First-principles data

cubic TiNb (Pm$\bar{3}$m, cubic) / PBEsol (remark: doubtful: it includes the strain energy of another functional's geometry) / mixing enthalpy (reference states: Nb and Ti, both in space group Im$\bar{3}$m) 20.36 meV per atom